Calculated properties

LaNb2Al4 (I4/mmm) was studied in r²SCAN, where its occupation n_5d per La atom equals 2.4, its band center ε_5d − EF of occupied La states equals -2.15 eV, its occupation n_4f per La atom equals 0.1, its band center ε_4f − EF of occupied La states equals -1.51 eV, its occupation n_4d per Nb atom equals 4.4 and its band center ε_4d − EF of occupied Nb states equals -1.68 eV.

WAl2Sr3O9 (No. 164) was studied in r²SCAN, where its compression modulus equals 176 GPa.

Within r²SCAN, Ir2Fe (No. 63) is found to have a magnitude of ms(Fe) with SOC of 3.03 μ_B.

Within r²SCAN, GaZnCsF6 (No. 74) is found to have a nearest-neighbour bond length d(Ga–F) of 1.87 angstrom, a nearest-neighbour bond length d(Zn–F) of 1.97 angstrom and a nearest-neighbour bond length d(Cs–F) of 3.08 angstrom.

Pt7HfCa2As3 (No. 119) was studied in r²SCAN, where its Ca 3d partial density of states at the Fermi level per eV per Ca atom equals 0.15, its Hf 5d partial density of states at the Fermi level per eV per Hf atom equals 0.13, its Pt 5d partial density of states at the Fermi level per eV per Pt atom equals 0.27, its As 4s partial density of states at the Fermi level per eV per As atom equals 0.027 and its As 4p partial density of states at the Fermi level per eV per As atom equals 0.30.

Within r²SCAN, Sc6NiPt5 (Cmmm) is found to have a color coordinate L* of 75, a CIELAB a* of 0.00, a b* value of 32 and a C* value in CIELAB color space of 32.

Mo2PuCsO8 (No. 164) was studied in r2SCAN+U, where its nearest-neighbour bond length d(Mo–O) equals 1.72 angstrom, its nearest-neighbour bond length d(Pu–O) equals 2.34 angstrom and its nearest-neighbour bond length d(Cs–O) equals 3.25 angstrom.

IrRu5V6 (No. 10) was studied in r²SCAN, where its shortest V–V distance equals 2.47 angstrom, its nearest-neighbour bond length d(V–Ru) equals 2.48 angstrom and its nearest-neighbour bond length d(V–Ir) equals 2.62 angstrom.

Within r2SCAN+rVV10, Bi2SnIn6 (No. 38) is found to have an ε′(633 nm) of -24 and a dielectric loss factor ε″ at 633 nm wavelength of 33.

YSc(BO3)2 (R-3) was studied in r2SCAN+SOC, where its valence-band spin-splitting energy equals 0.00 meV, its valence-band spin-splitting coefficient α equals 0.00 eV Å, its conduction-band spin splitting equals 0.00 meV and its conduction-band spin-splitting constant α equals 0.00 eV Å.

Within r2SCAN+rVV10, PuCa2N2 (No. 166) is found to have a nearest-neighbour bond length d(Pu–N) of 2.44 angstrom and a nearest-neighbour bond length d(Ca–N) of 2.47 angstrom.

Within r2SCAN+rVV10, Pd2GeO6 (C2/m) is found to have a nearest-neighbour bond length d(Ge–O) of 1.90 angstrom and a nearest-neighbour bond length d(Pd–O) of 2.00 angstrom.

Within r²SCAN, AuSn (P21/m) is found to have a g(EF) of 0.40 per eV per atom.

AuPd2Cs2 (No. 166) was studied in r2SCAN+rVV10, where its average net Bader charge per Cs atom equals 0.52 e, its average net Bader charge per Pd atom equals -0.29 e and its average net Bader charge per Au atom equals -0.47 e.

Within HSE06, CuGeTeO6 (No. 15) is found to have a calculated band gap Eg of 3.82 eV.

The 119Sn Mössbauer spectrum of Ba2Rh3PtSn4 (P-4m2) was studied in r²SCAN, where its average Mössbauer isomer shift (IS) referenced to CaSnO3 or SnO2 equals 1.83 mm/s.

Within r²SCAN, CrBeTlS3 (No. 63) is found to have a cell volume per atom of 19.7 Å³ per atom.

Within r2SCAN+U, MoCeO4Cl (No. 14) is found to have a formation energy of -2.68 eV atom⁻¹.

Ru2YCe2 (No. 15) was studied in r²SCAN, where its g(EF) equals 1.07 per eV per atom.

Within r²SCAN, cuprous sulfide (No. 224) is found to have a formation energy of -0.12 eV atom⁻¹. As measured, Cu2S (chalcocite, P21/c) has a formation enthalpy of -79.5 kJ/mol, or -0.275 eV/atom (298.15 K).

VTi2Sr3O9 (No. 12) was studied in r2SCAN+U shifted to the HSE06 gap, where its static index of refraction (electronic only) equals 2.23, its electronic dielectric constant equals 4.96, its refractive index at 589 nm equals 2.32, its optical birefringence (λ → ∞) equals 0.036, its birefringence at 589 nm equals 0.038 and its direct absorption onset at α = 1 μm⁻¹ equals 3.60 eV.

Pd7Sn (Fm-3m) was studied in r²SCAN, where its ε2 at 3 eV excluding the intraband (Drude) term equals 12 and its ε2 at 5 eV excluding the intraband (Drude) term equals 6.7.

Within HSE06, NbHfSrBaO6 (No. 216) is found to have a calculated direct band gap of 0.99 eV.

C6H12N2O2S (No. 2) was studied in r2SCAN+rVV10, where its n-type DOS effective mass equals 1.8 m0, its conduction band effective density of states Nc at 300 K equals 6.3e+19 cm^-3, its E_CB2 − E_CB1 equals 0.29 eV, its effective hole mass equals 10 m0, its density-of-states mass md* for holes equals 7.0 m0 and its hole effective density of states (Nv) at 300 K equals 4.7e+20 cm^-3.